DFT results

1. ScMoO2 (space group R-3m), (10-10) slab, thickness t = 4.4 Å: GGA-PBEsol mean nearest-neighbour distance 1.955 Å, film thickness measured between the outermost atomic centers 4.394 Å, minimum atomic pair distance r_min 1.800 Å
2. Sr2SnO4 (space group P42/ncm), Bi replacing Sn, 1 out of 4: DD-RSH-CAM (remark: doubtful) net spin magnetic moment per cell 0.500 μ_B, maximum site-projected spin moment 0.126 μ_B
3. In4GaAs3Sb2 (space group Cm): N12-SX calculated Eg 0.2 eV
4. V3C2 (space group R-3c): HSE calculated Eg 0.0 eV
5. TaNb6Mo2 (space group C2/m), (100) slab, thickness t = 9.7 Å: r²SCAN E_vac − EF 3.8 eV
6. ordered Sn0.125Ge0.625Si0.25 (space group Pm), neutral vacant Si site (site 2 of 2), supercell size: 32 atoms: DFT-LDA calculated HOMO-LUMO gap 0.000 eV
7. CoAl7 (space group P2/m), Ge replacing Al (site 2 of 5), dopant: Ge, 14.3%: DFT-LDA N(E) within ~0.4 eV of EF 0.438 states/eV per atom
8. SrCaNb2O6 (space group I-42m): PBEsol+DMFT largest local d moment surviving at long times in the paramagnet 0.210 μ_B, largest instantaneous d-shell moment m_inst 1.498 μ_B